{"compound": "trigonal CaMn₂Sb₂", "space_group": "P3̄m1, trigonal", "system": "+1% (0001) biaxial strain", "method": "LDA (VWN)", "remark": "not the ground state", "net magnetization [Bohr magnetons per atom]": 1.14}
{"compound": "orthorhombic YCrO₃", "space_group": "Pnma, orthorhombic", "system": "+1.6% [100] uniaxial strain", "method": "DFT-HSE06", "remark": "not the ground state", "net magnetization [Bohr magnetons per atom]": 0.60}
{"compound": "Nb3VS6Se2", "space_group": "P3m1", "method": "DFT (LDA)", "net magnetization [Bohr magnetons per atom]": 0.07}
{"compound": "cubic MnTe", "space_group": "F4̄3m, cubic", "method": "DFT-PBEsol", "net magnetization [Bohr magnetons per atom]": 2.43}
{"compound": "Mo2AuSe4", "space_group": "Fd-3m", "method": "DFT (LDA)", "remark": "not the ground state", "net magnetization [Bohr magnetons per atom]": 0.13}
{"compound": "tetragonal CoAg₂Cu₂", "space_group": "I4/mmm, tetragonal", "system": "+1% (001) biaxial strain", "method": "DFT-r2SCAN", "net magnetization [Bohr magnetons per atom]": 0.36}
{"compound": "CoNi2Ga", "space_group": "P4/mmm", "method": "MS-B86bl", "net magnetization [Bohr magnetons per atom]": 0.54}
{"compound": "trigonal BaMoV₂O₈", "space_group": "P3̄m1, trigonal", "method": "LDA+U", "net magnetization [Bohr magnetons per atom]": 0.16}